Simulation summary

Calculations on a surface Mo atom (bonded to 10 Mo, and to Ta of the adsorbate; level with the adsorbate-free surface's top heavy atom) beside intact adsorbed Ta(NtBu)(NEt2)3 on clean (110) surface of molybdenum (at a coverage of 0.65/nm²) with r2SCAN ΔSCF on r2SCAN+rVV10 geometries (remark: its lab check passed, but had no case like this) yield a BE(Mo 3d5/2) relative to the Fermi edge with single-line experimental calibration of 227.56 eV, a Mo 3d5/2 binding energy shift relative to the substrate peak of -0.34 eV, a Mo 3d5/2 core-level shift excluding final-state screening, relative to the same line of the substrate of -0.35 eV and a final-state relaxation term in BE(Mo 3d5/2) − BE(substrate Mo 3d5/2) of 0.01 eV.
With ωB97M-V/SMD//B3LYP-D4, we obtain for the first transition state in the aqueous cleavage of the Si-O bond of Si(OH)3-OB(OH)3⁻ (a cluster model of borosilicate glass) by water (helped by NH3) (3 further explicit waters, etchant at 1 mol/L, associative path; at this point: Si-O forms and H transfer) a bond order (Wiberg) of the Si–O linkage to the departing fragment of 0.60, a q_IAO(central Si) of 1.84 e, a partial charge on the leaving oxygen from intrinsic atomic orbital analysis of -0.90 e and a Si-O Wiberg bond order (forming bond) of 0.39.